DFT results

hybrid DFT (HSE06) predicts that Hg3Se4Zn (R3m) (+2% biaxial strain parallel to (11-20)) has an energy relative to the unstrained cell of 6.117 meV/atom and a mean in-plane stress, positive in tension of 1.718 GPa. Measurements on unstrained AlAs (cubic, F-43m) find a band gap of 2.16 eV (indirect). hybrid DFT (HSE06) predicts that aluminium arsenide (+1% biaxial strain parallel to (111)) has a computed band gap of 2.16 eV. hybrid DFT (HSE06) gives WMo3 (Cmmm) a density of states within about 0.2 eV of the Fermi level of 0.437 states/eV per atom and a mean Fermi velocity of 7.786 10⁵ m/s. DFT (PBEsol) gives AuClI2Rb4 (P2/m) a shear modulus (Hill average) of 5.85 GPa, a Young's modulus (Hill average) of 15.09 GPa, a Poisson's ratio (Hill average) of 0.290, a longitudinal speed of sound in a polycrystal of 2.221 km/s and a transverse speed of sound in a polycrystal of 1.208 km/s. r2SCAN+SOC predicts that GePb2Si7 (R3m) (using the Sn2GeSi7 cell parameters) has a density of states within about 0.2 eV of the Fermi level of 0.092 states/eV per atom. DFT (PBEsol) predicts that α-silver aluminium oxide (+1.6% biaxial strain parallel to (0001)) has an energy relative to the unstrained cell of 5.742 meV/atom and a mean in-plane stress, positive in tension of 5.429 GPa. r2SCAN+rVV10 predicts that CoIr3Sb4S4 (R3) has a mean electron effective mass of 0.50 electron masses. hybrid DFT (HSE06) gives fluorite-type platinum dialuminide (Fm-3m) (under uniaxial strain of +2.4% in the [111] direction) (remark: without LO-TO splitting) a highest zone-center phonon frequency of 292 cm⁻¹. SCAN0 predicts that Al2PSb (P3m1) (+1% biaxial strain parallel to (0001)) has a volume of 24.7 Å³ per atom. hybrid DFT (HSE06) gives Cd3S4Te2Zn3 (P3m1) a computed smallest direct gap of 1.309 eV and a hole mass (harmonic mean over directions) of 0.320 m_e. DFT (PBEsol) gives AuCuLa2 (R-3m) (using the La2PtAu cell parameters) a density of states within about 0.2 eV of the Fermi level of 1.693 states/eV per atom, a mean Fermi velocity of 2.009 10⁵ m/s, a Drude plasma energy (mean over directions) of 2.967 eV, a Drude plasma energy (in the basal plane) of 2.748 eV, a Drude plasma energy (along c) of 3.365 eV and a resistivity times mean free path, ρλ (mean over directions) of 17.58 10⁻¹⁶ Ω m². DFT (r2SCAN) predicts that TiRuAl2 (P-6m2) has a volume of 15.2 Å³ per atom. In experiments on Mo (phase not stated), the band gap is 0 eV (a metal, no gap). hybrid DFT (HSE06) predicts that molybdenum (Pm-3n) has a computed band gap of 0.00 eV. rev-vdW-DF2 predicts that MoSSe3V (P3m1) has a density of states within about 0.2 eV of the Fermi level of 0.243 states/eV per atom, a spin polarisation near the Fermi level of -19.81 % and a largest spin moment on one atom of 0.841 μB. DFT (PBEsol) predicts that Cu2RhSn (C2/m) has a density of states within about 0.4 eV of the Fermi level of 0.447 states/eV per atom and a highest zone-centre vibration of the computed cell of 230.0 cm⁻¹. DFT (r2SCAN) predicts that TiAl2 (Cmmm) (-3% biaxial strain in the (100) plane, other dimensions held) has a density of states within about 0.2 eV of the Fermi level of 0.400 states/eV per atom, an energy relative to the unstrained cell of 26.90 meV/atom and a mean in-plane stress, positive in tension of -9.812 GPa. rVV10 predicts that Pt3TeS2Se3 (P3m1) has a density of states within about 0.2 eV of the Fermi level of 0.302 states/eV per atom, a shear modulus (Hill average) of 29.35 GPa, a Young's modulus (Hill average) of 73.97 GPa, an elastic constant C11 of 157.1 GPa, an elastic constant C12 of 52.27 GPa and an elastic constant C13 of 34.79 GPa. DFT (r2SCAN) predicts that rubidium germyl (R3m) has a volume of 18.1 Å³ per atom. DFT (PBEsol) gives BaBi2Hf (R-3m) (+1% biaxial strain parallel to (0001)) a volume of 33.1 Å³ per atom. TM predicts that AgPd2Sc (P4/mmm) has a density of states within about 0.2 eV of the Fermi level of 0.304 states/eV per atom and a mean Fermi velocity of 2.748 10⁵ m/s. DFT (r2SCAN) gives BeZn4STe4 (I-4) a mean electron effective mass of 0.15 electron masses. hybrid DFT (HSE06) gives CdF6LiRb (P312) (remark: doubtful: a missing or small moment may come from starting with too little spin, or none) a density of states within about 0.2 eV of the Fermi level of 0.849 states/eV per atom. DFT (r2SCAN) gives Ca2GeSiZn2 (C2/m) a density of states within about 0.4 eV of the Fermi level of 0.233 states/eV per atom, a highest zone-centre vibration of the computed cell of 331.9 cm⁻¹ and an energy of mixing from CaZnSi and CaZnGe in the P63/mmc structure of -0.093 meV/atom. HISS predicts that Co2SbAsS2 (P21) (+3% uniaxial strain along [001]) has a lowest optical phonon at the zone centre (negative if imaginary) of 135.2 cm⁻¹. PET-OMAD-S (machine-learned potential) predicts that Nb2Ru2CN (Imm2) (remark: without LO-TO splitting) has a highest zone-center phonon frequency of 668 cm⁻¹. DFT (r2SCAN) predicts that AlAsIn3N2P (P1) (under uniaxial strain of -2% in the [001] direction) has a volume of 18.8 Å³ per atom. Experimentally, Ga0.8In0.2As (alloy, F-43m) has a band gap of 1.13 eV (film, 300 K, direct; epitaxial single crystal on (100) GaAs, n = 1e17-1e18 cm-3, electroreflectance). evGW@r2SCAN gives As5Ga4In (I-4m2) (using the InGa4P5 cell parameters) a computed smallest direct gap of 1.913 eV. DFT (r2SCAN) predicts that PbRuTeO6 (P312) (+2% biaxial strain in the (0001) plane, other dimensions held) has a net magnetic moment of 0.22 μB per atom. hybrid DFT (HSE06) predicts that Cs2AuI (R3m) has a computed band gap of 3.44 eV. PET-OMat-S (machine-learned potential) gives AuInMg4 (I422) a formation energy of -0.22 eV per atom. DFT (PBEsol) predicts that Mg2Pd (I4/mcm) has a resistivity times mean free path, ρλ (along c) of 24.65 10⁻¹⁶ Ω m², a Poisson's ratio (Hill average) of 0.304, a longitudinal speed of sound in a polycrystal of 4.768 km/s, a transverse speed of sound in a polycrystal of 2.529 km/s and an elastic Debye temperature of 317.1 K. DFT (r2SCAN) gives Pd2Ag2Zn (I4/mmm) a lattice constant a of 2.931 Å, a lattice constant c of 17.96 Å, a density of 10.63 g/cm³ and a mean distance to the nearest neighbour of 2.689 Å.